crystal	symmetry	system	method	remark	result	lab value
Ti2CoNiSi8 (titanium cobalt nickel silicide)	Cmmm, no. 65	neutral point defect Si_i, 24-atom supercell, referenced to the pure elements	DFT-LDA	doubtful: it includes the strain energy of another functional's geometry	defect formation energy -0.41 eV	-
CdCoO2	R-3m	-	MACE-MPA-0 (machine-learned potential)	without LO-TO splitting	highest-frequency Γ mode without LO–TO splitting 468 cm-1	-
InGa3Al4P6As2	Cm, no. 8	-	PET-OMAD-S (machine-learned potential)	-	mean atomic volume 21.5 Å³/atom	-
WZrSi2	Pmc21	(010) surface, 10.0 Å film	GGA-PBE	-	work function φ 3.48 eV	-
face-centered tetragonal In	-	(001)-oriented surface, 6.8 Å thick	r2SCAN meta-GGA	-	theoretical band-gap energy 0.00 eV	bulk In (I4/mmm): band gap 0 eV (a metal, no gap)
Bi3SbTe6	Cm, no. 8	atomically thin sheet, layer number N = 1	PBE+D3(BJ)	-	valence band maximum below the vacuum level 5.20 eV	-
PtS2	P-3m1	-	optB88-vdW	doubtful: it relaxed to a cell whose proportions differ from the given one's by over 8%	theoretical minimum vertical band gap 0.730 eV	-
GaAl3As4 (gallium aluminum arsenide)	P2/m, no. 10	-	WC	-	mean density of states in a window of roughly ±0.4 eV centred on EF 0.322 states/eV per atom	-